Simulation summary

With PET-MAD-S 1.6+D3(BJ) (machine-learned potential), we obtain for ordered FrBr0.4I0.6 (C2/m) a bulk modulus B of 10 GPa.
With PBEsol, we obtain for GaAl4N2P3 (I-4m2) a bulk modulus B of 114 GPa.
With PET-OMAD-S (machine-learned potential), we obtain for Cs2LiIrBr6 (P-3m1) a bulk modulus B of 11 GPa.
With r²SCAN, we obtain for KMgSbBr6 (P312) a bulk modulus B of 15 GPa.
With PBEsol, we obtain for V7Ru5 (Cmmm) a bulk modulus B of 268 GPa.
Calculations on Ti6CoSe2 (P-62m) with SevenNet-l3i5 (machine-learned potential) yield a bulk modulus B of 99 GPa.
With PBEsol, we obtain for Sn6SiGe7 (R3m) a bulk modulus B of 54 GPa.
Calculations on Ti4Au4Al3Tl (P-43m) with PET-OMat-S+D3(BJ) (machine-learned potential) yield a bulk modulus B of 122 GPa.